- In<sub>4</sub>Ag<sub>5</sub> (P-1, triclinic), neutral Ag<sub>In</sub> defect (next to 9 Ag and 3 In), In-rich environment, 36 atoms per supercell: HSE06 (remark: doubtful: it includes the strain energy of another functional's geometry) formation energy 0.03 eV
- MoV<sub>2</sub>Ti (F-43m, cubic): TASK density of states within about 0.4 eV of the Fermi level 1.520 states/eV per atom
- Zn<sub>6</sub>CdS<sub>7</sub> (R3m, rhombohedral): r2SCAN calculated widest gap near the Fermi level 2.138 eV, calculated gap between filled and empty levels 2.138 eV
- CoBaS<sub>2</sub>O<sub>8</sub> (C2/m, monoclinic): PBEsol largest spin moment on one atom 2.578 μB